Calculated properties

Crystal & Symmetry & System & Functional & Remark & Result \\
\hline
Ba$_3$SiO$_5$ & #140 & copper incorporated on the silicon sublattice (Cu$_{\mathrm{Si}}$), 1 in every 4 substituted & HSE & - & calculated max. energy gap near E$_F$ 3.600 eV; calculated electronic gap between occupied and empty levels 0.953 eV; net spin magnetic moment per cell 3 μ_B; max. atomic spin moment m$_s$ 1.049 μ_B \\
VOF$_2$ & #34 & manganese incorporated on the vanadium sublattice (Mn$_{\mathrm{V}}$), 1 in every 8 substituted & HSEsol & doubtful & calculated max. energy gap near E$_F$ 0.644 eV \\
Ca$_3$MoO$_6$ & #148 & vanadium incorporated on the molybdenum sublattice (site 2 of 2), 1 in every 4 substituted & DSH & - & calculated max. energy gap near E$_F$ 2.833 eV; calculated electronic gap between occupied and empty levels 1.903 eV; net spin magnetic moment per cell 1 μ_B; max. atomic spin moment m$_s$ 0.215 μ_B \\
GaAl$_3$As$_3$Sb & #38 & indium incorporated on the gallium sublattice (In$_{\mathrm{Ga}}$), doped with 25% indium & DD-RSH-CAM & - & calculated max. energy gap near E$_F$ 1.084 eV; calculated electronic gap between occupied and empty levels 1.084 eV \\
In5Ga3Se4S4 & P1 & neutral S-on-Se antisite (site 3 of 4), 32-atom cell & r2SCAN+D3(BJ) & - & calculated max. energy gap near E$_F$ 1.203 eV; calculated electronic gap between occupied and empty levels 1.203 eV \\
MgSn2ZnO4 & Pm & N substituting for O (site 1 of 4), 1 in 16 & HSE06+D3(BJ) & - & calculated max. energy gap near E$_F$ 1.638 eV; calculated electronic gap between occupied and empty levels 0.449 eV; net spin magnetic moment per cell 1 μ_B; max. atomic spin moment m$_s$ 0.331 μ_B \\
Fr$_2$Te$_3$ & #9 & - & HSE & - & calculated max. energy gap near E$_F$ 1.058 eV; calculated electronic gap between occupied and empty levels 1.058 eV \\
Al$_5$As$_3$Sb$_2$ & #8 & tin incorporated on the antimony sublattice (Sn$_{\mathrm{Sb}}$) (site 1 of 2), 1 in every 6 substituted & HSE & - & calculated max. energy gap near E$_F$ 0.964 eV; calculated electronic gap between occupied and empty levels 0.000 eV \\